Simulation summary

Q: What does the RPA on formation and cohesion (on r2SCAN's orbitals) give for K2AsS3 in C2/m (remark: from grey As)?
A: The energy of formation from the elements within the RPA is -0.96 eV atom⁻¹.

Q: What does r2SCAN give for calcium hexafluoroplumbate in Fm-3m?
A: The atomic volume is 20.0 Å3/atom.

Task: estimate the HSE06 result for Li8MnO6 in R-3.
Answer: computed min. direct gap 4.13 eV

Task: estimate the r2SCAN result for the (100) facet of Y3Au in Pnma.
Answer: surface energy γ 1.10 J m-2

Task: estimate the r2SCAN result for the (110) surface of Ca2Zn3Sn6 in Cmcm.
Answer: surface energy γ 0.71 J m-2

Q: What does r2SCAN+rVV10 give for CaSnTe2 in R-3m?
A: The atomic volume is 32.4 Å3/atom.

Q: What does rev-vdW-DF2 give for PtThTe2 in P3m1?
A: The formation energy per atom is -0.92 eV atom⁻¹.

Q: What does r2SCAN give for Pr3Re2N6 in I4/mmm?
A: The incompressibility is 213 GPa.

Q: What does r2SCAN give for the (110) surface of La2RuN3 in Immm?
A: The work function Φ is 3.33 eV.

Task: estimate the r2SCAN with spin-orbit coupling, self-consistent result for molybdenum iron boride in P4/mbm.
Answer: magnetic anisotropy constant K (r²SCAN, self-consistent) 0.50 MJ/m³ and magnetocrystalline anisotropy energy (MAE) per magnetic atom from self-consistent r²SCAN calculations 0.165 meV

Q: What does r2SCAN give for DyV2Ga4 in I4/mmm (remark: 4f moments left out)?
A: The max. atomic moment is 1.73 μ_B, the magnetisation μ_0M is 0.00 T, the magnitude of the spin polarization at the Fermi level is 0.00 % and the energy by which FM order is favored over the best competing order is -147 meV per magnetic atom.

Task: estimate the r2SCAN result for the (110) facet of half-Heusler MgCuSb.
Answer: surface energy γ 0.83 J m-2

Task: estimate the the Wannier-Mott model (on r2SCAN's masses and permittivity) result for Mg2GaSbN4 in Pc (remark: by the Wannier-Mott model).
Answer: computed E_b of the optical-gap exciton 0.08 eV

Q: What does r2SCAN give for the (10-14) facet of Li2BaGa2Ge2 in R-3m?
A: The surface energy γ is 0.58 J m-2.

Q: What does AFQMC on cohesion (with the RPA's size correction) give for SrCa2P2 in P-3m1?
A: The atomisation energy per atom calculated with AFQMC is 3.735 eV atom⁻¹ and the correlation fraction of the cohesive energy (E_coh^corr/E_coh) is 36 %.

Task: estimate the the RPA on formation and cohesion (on r2SCAN's orbitals) result for Sc3Se2S2 in C2/m.
Answer: RPA atomization energy per atom 5.19 eV atom⁻¹ and energy of formation from the elements within the RPA -2.04 eV atom⁻¹

Task: estimate the HSE06, with r2SCAN's spin-orbit correction result for beta-Ga2Se3 in Cc.
Answer: computed absorber band gap in the cell 2.05 eV
In experiments on it, the band gap is 1.98 eV (β, 300 K, electrical).

Task: estimate the r2SCAN+rVV10 result for K3Au3Sb2 in R-3m.
Answer: formation energy per atom -0.51 eV atom⁻¹

Task: estimate the r2SCAN result for Cu6CrO8 in Fm-3m.
Answer: formation energy per atom -0.95 eV atom⁻¹

Q: What does HSE06 give for ZrSi2O6 in C2/c?
A: The computed electronic band gap is 6.79 eV.

Q: What does r2SCAN give for Sc3Ir4Ga in Pmmm?
A: The formation energy per atom is -0.97 eV atom⁻¹.

Q: What does r2SCAN give for antiperovskite Mn3NiN in Pm-3m?
A: The formation energy per atom is -0.36 eV atom⁻¹.

Q: What does r2SCAN give for barium metasilicate in P-1?
A: The incompressibility is 66 GPa.

Q: What does r2SCAN give for K2NiH5 in P4/mmm?
A: The net magnetic moment μ is 0.00 Bohr magnetons per atom.